the (111) Y2CdIn surface (space group Fm-3m) was studied in r2SCAN, where its work function equals 3.5 eV.

the (110) AgPd3S4 surface (space group P42/m) was studied in r2SCAN, where its work function equals 5.7 eV.